Computed values

NH2 adsorbed on hydroxylated monoclinic ZrO2(-111), with 2.3 terminal OH, 2.3 bridging OH and 2.3 H2O per nm², coverage 0.75 per nm², intact | HSE06-D3//r²SCAN+rVV10 (remark: not checked against measurements) | energy of adsorption, negative when adsorption is favorable: -1.01 eV
tetragonal HfSiO₄ (hafnium(IV) silicate) (I4₁/amd), Pt_Hf center, atoms exchanged with reservoirs of the pure elements | HSE06 (remark: a hybrid suits this metal reservoir poorly; not checked against measurements) | formation energy ΔE_f with the Fermi level at the center of the bandgap: 12.21 eV | thermodynamically stable charge state at E_F = E_VBM + E_g/2: -1 e | E_form at the VBM (q = +2): 12.09 eV | E_form at the VBM (q = +1): 12.27 eV | E_form at the VBM (q = 0): 12.97 eV | E_form at the VBM (q = -1): 15.84 eV
P diffusion into the Si-terminated (112) surface of tetragonal MoSi₂, P at 1.2 at./nm², from its strongest binding site on the surface to its strongest within 2.15 Å below it | r²SCAN+rVV10 + harmonic transition-state theory on rescaled rev-vdW-DF2 geometries and vibrations (remark: not checked against measurements; the saddle leads to a state with a displaced host atom) | log₁₀ k (T = 200 °C, k in s⁻¹): -39.5 | log₁₀ k (T = 300 °C, k in s⁻¹): -30.4 | log₁₀ k (T = 400 °C, k in s⁻¹): -23.9
amorphous InGaZnO₄ quenched at 3 K/ps, H atom (neighbours Zn at 1.52 Å (which has 3 O), Zn at 2.11 Å (4 O); nearest O at 2.14 and 2.54 Å) at an O vacancy with one H 2.8 Å away (charge 0; as H on metal; the missing O was bonded to 1 Ga and 3 Zn; the metals nearest to the vacant site are Zn at 1.9 Å, In at 2.2 Å, Zn at 2.6 Å, Zn at 2.7 Å and Zn at 3.1 Å) | HSE06 on r²SCAN geometries (remark: not checked against measurements; a learned potential made the glass; it may ionize in a larger cell; this form is never the stable one in HSE06) | A_iso(¹H): 32.9 MHz | principal ¹H hyperfine coupling constant of least magnitude: 31.4 MHz | ¹H A-tensor principal value (middle by absolute value): 32.0 MHz | principal ¹H hyperfine coupling constant of greatest magnitude: 35.3 MHz
surface-bound Ir(CH₂CH)(acac) on Ir(100), acac: acetylacetonate | rev-vdW-DF2 | minimum Ir(ads)-Ir(surf) bond distance: 2.54 angstrom | shortest C–Ir bond length between adsorbate and surface: 2.05 angstrom | shortest O–Ir bond length between adsorbate and surface: 2.00 angstrom | longest C–C bond in the adsorbed species: 1.52 angstrom | d_Ir–O of the adsorbed species: 2.20 angstrom | longest C-O bond length in the adsorbate: 1.40 angstrom
Mg-substituted polar orthorhombic ZrO₂ with Mg on 3.12% of cation sites, having compensating vacancies on 1.56% and uncompensated vacancies on 3.12% of its O sites, fully relaxed, single Zr₃₁MgO₆₁ SQS | r2SCAN (remark: not checked against measurements) | average clamped static dielectric constant: 27.4 | mean electronic dielectric constant: 5.34 | static dielectric tensor component ε_11 at fixed strain, with 1 along the long axis a: 22.3 | static relative permittivity ε_r along the b axis at constant strain: 28.7 | ε_33^S (static, polar axis c): 31.1
monoclinic gallium sesquioxide, Li_Ga-Zr_Ga pair, charge -1, on the Ga site with 6 O at 1.94 to 2.07 Å, atom: O with 1 Ga at 1.81 Å, 1 Zr at 1.94 Å and 1 Li at 2.14 Å, 1.9 Å from the defect | r2SCAN | QTAIM atomic charge of O in the ground state: -1.28 e | O Bader charge variation ΔQ with respect to the perfect lattice: 0.02 e
H adatom on Cl-precovered, Si-terminated NbSi₂(10-12) (3.9 Cl/nm²), surface cell area 1.53 nm² | rev-vdW-DF2 | total net Bader charge summed over the adsorbate atoms: -0.62 e | adsorption-induced work function change: 0.06 eV | harmonic ν_max of the adsorbate: 1971 1/cm
Si(111), with one OH on each top Si atom, band of the O-H stretch of OH bonded to Si (3 modes per cell) at the reacting site after the step O-H* + SiMe3(NMe2) → O-SiMe3* + HNMe2, 1.2 nm² cell | r²SCAN+rVV10 (remark: an idealized termination; the product may have lower forms) | mean length of the bonds involved in the stretch: 0.965 angstrom | axial component of the bond's Cartesian interatomic force constant: 48.5 eV/Å²
solid Hf(C15H39N4Si3)(Me) (C15H39N4Si3 has SMILES C[Si](C)(C)[N-]CCN(CC[N-][Si](C)(C)C)CC[N-][Si](C)(C)C), molecular crystal, space group Pbca, 8 formula units per primitive cell, hypothetical packing copied from the Zr analogue | PBE0-D4//rev-vdW-DF2 (remark: the same calculation in rev-vdW-DF2 missed its lab check on differences between like compounds) | magnitude of the static lattice energy (vibrations neglected): 105.4 kJ/mol | molar enthalpy of sublimation at T = 298 K, taken as the electronic sublimation energy minus 2RT: 100.5 kJ/mol | van der Waals (D4) contribution to the static-lattice sublimation energy: 125.7 kJ/mol
M-phase (P21/c) Hf₀.₅Zr₀.₅O₂ (001) film with 6 layers of metal ions and vacuum on both sides, 2×1 lateral cell, Hf and Zr alternating plane by plane, bare surfaces, 2 Y on Hf sites and 1 O vacancy per 53 Å² cell, dopants at the outermost cation layer, face with the lower vacuum level before doping | r²SCAN on r²SCAN+rVV10 geometries (remark: not checked against measurements) | solution energy relative to bixbyite Y₂O₃ and monoclinic HfO₂: -0.125 eV per Y | vacuum-level step of the doped film minus that of the undoped film (each as the originally higher-level face minus the other): 0.70 eV
beta-Si3N4 (P63/m), Bi on Si's site, charge 0, spin 1/2, about Cs symmetry, nucleus: N with 2 Si at 1.68 to 1.69 Å and 1 Bi at 2.09 Å, 3.48 Å from the atom with the most spin | HSE06 (remark: this charge is never the stable one) | ¹⁴N principal hyperfine coupling constant (smallest in magnitude): 30.2 MHz | ¹⁴N HFC principal value A_ii (second largest in magnitude): 30.3 MHz | ¹⁴N hyperfine A-tensor eigenvalue with the largest absolute value: 54.8 MHz | core-polarization contribution to the ¹⁴N isotropic hyperfine coupling constant: -7.53 MHz
amorphous Ga-Zn oxide (Ga:Zn = 2:1), O atom (bonded to 2 Ga and 1 Zn; 3.35 Å from the defect) at an O vacancy (charge +2; the missing O was bonded to 2 Ga and 1 Zn; nearest metals Ga at 1.9 Å, Ga at 2.1 Å, Zn at 2.5 Å, Ga at 3.4 Å and Ga at 3.5 Å) | r2SCAN (remark: not checked against measurements; a learned potential made the glass; without the cell's charged background, about 0.2 eV higher per unit of positive charge; with the core hole its sign may differ) | O 1s binding energy shift without final-state effects, relative to the O average in the defect-free film: 0.08 eV | initial-state oxygen 1s core-electron binding energy minus that of the same atom without the defect: 0.08 eV
indium zinc oxide (amorphous, 1 In per 3 Zn), O atom (bonded to 1 In and 3 Zn; 3.14 Å from the defect) at an O vacancy with one H 2.4 Å away (charge -1; as H on metal; the missing O was bonded to 1 In and 3 Zn; the metals nearest to the vacant site are In at 1.7 Å, Zn at 1.8 Å, Zn at 2.0 Å, Zn at 2.3 Å and In at 3.3 Å) | HSE06 on r²SCAN geometries (remark: such values missed their lab check; a learned potential made the glass; it may ionize in a larger cell; metals trap two of the electrons, and in HSE06 such forms are almost never as stable as charge +1) | oxygen-17 quadrupolar coupling C_Q: -2.47 MHz
O vacancy in amorphous In-Ga-Sn-Zn oxide (In:Ga:Sn:Zn = 2:1:1:2), Fermi energy at E_C, chemical potential set by ½O₂ | r2SCAN (remark: a learned potential made the glass; not checked against measurements; some of its traps are shallow in r2SCAN, and may ionise in a larger cell) | site-to-site standard deviation of the formation energy in charge state 0: 0.45 eV
Mo2C (Pbcn), interstitial Cl, most stable site, Cl next to 6 Mo and 3 C, host C displaced off the lattice sites, Cl taken from HCl with release of H2 | RPBE on rescaled r²SCAN geometries (remark: not checked against measurements; the lowest interstitial has a host atom off its site, which may take a high barrier to reach; in the undisturbed crystal it would dissolve less, bind to vacancies more strongly and perhaps move faster) | solution energy without ZPE correction: 6.25 eV | ZPE-corrected solution energy (ZPE from r2SCAN): 6.27 eV
MgO (magnesium monoxide), B_Mg center, -1 charge state, point group C4v | r2SCAN | length of the defect's B-O bond: 1.350 angstrom | net integrated spin magnetization: 0 μ_B
tetragonal AlInP₂ (P-4m2), Cr_Al center | DD-RSH-CAM | Cr–P nearest-neighbour bond length for charge 0: 2.41 angstrom | Cr displacement from the ideal lattice site, charge state 0: 0.15 angstrom | Cr–P nearest-neighbour bond length for charge -1: 2.47 angstrom | Cr displacement from the ideal lattice site, charge state -1: 0.01 angstrom
bare Ge(100), with buckled dimers (p(2×2)), band of the C-H stretch of CH3 bonded to N (the 2nd highest in wavenumber of 3 such; 2 modes per cell) at the reacting site after the step Hf(NMe2)4 → Hf(NMe2)3* + NMe2*, 1.3 nm² cell | r²SCAN+rVV10 (remark: not checked against measurements; the product may have lower forms) | IR intensity per cell with the field normal to the surface: 4.6 km/mol
pristine TiN(100), ordered monolayer of the phosphonic acid C7H9O3P (R-PO(OH)2 → RPO3H* + ½ H2, R = benzyl), 3.74 molecules/nm², 1 per cell | BEEF-vdW on rev-vdW-DF2 geometries (remark: this kind of calculation missed its lab check; such changes were mostly too negative) | work function difference (coated minus uncoated): 0.66 eV
monoclinic hafnium(IV) oxide (P2₁/c), Y_Hf-Liᵢ pair, charge +1, spin 1/2, about C1 symmetry, nucleus: Hf with 7 O at 2.04 to 2.20 Å, 2.1 Å from the atom with the most spin | r²SCAN on HSE06 geometries (remark: a lower, rearranged state exists; the isotropic part lacks core polarization) | ¹⁷⁷Hf Fermi contact hyperfine interaction: -19.1 MHz | ¹⁷⁷Hf anisotropic hyperfine parameter b (A∥ = a + 2b): -0.60 MHz
hexagonal AlN (aluminium nitride) (P6₃mc), S substituting for N at an a-type threading edge dislocation (TED), Burgers vector 1/3⟨11-20⟩, line along [0001], glide plane (1-100), core structure: 4 ring, one defect per 10.0 Å of line | r2SCAN | S nearest-neighbour distance at the dislocation core (q = +1): 2.43 angstrom | Loewdin partial charge of the sulfur atom at the dislocation core, for overall defect charge +1: -0.26 e | distance from the dislocation core center to the most stable site, q = +1: 0.5 angstrom | Voronoi excess volume, before segregation, of its most favourable core site at charge +1: 16.3 %
interstitial H near the interface of HfO2/SiO2 on Si0.75Ge0.25(001) strained to Si, 3.7 Å into the Si0.75Ge0.25 from interface 1, the upper (001) face of Si0.75Ge0.25 against SiO2, bonded to 2 Si at charge +1, bonded to 1 Si at charge -1, Fermi level at the VBM of Si0.75Ge0.25, against H2 molecules | HISS (remark: one site in one model; not checked against measurements) | E_f (q = +1): 0.88 eV | E_f (q = 0): 1.63 eV | E_f (q = -1): 2.47 eV
gas-phase dissociative ionization e⁻ + SnEt4 → SnEt3 + C2H5⁺ + 2 e⁻ | CCSD(T)//ωB97X-D3(BJ) (remark: not checked against measurements) | thermochemical threshold E_th(0 K): 10.91 eV